Computed values

r²SCAN predicts that CsSi(P2O7)F (P2_1) (absolute temperature 300 K) has a cutoff frequency for 50% of the phonon heat transport of 95 1/cm and a cutoff frequency for 90% of the phonon heat transport of 425 1/cm.
r²SCAN gives Rb3VO(CO3)(O2)2 (Cm) a maximum effective transverse piezoelectric coefficient e_31,f of 0.26 C/m2 and a maximum piezoelectric energy-harvesting figure of merit (FOM) of 1.2 GPa.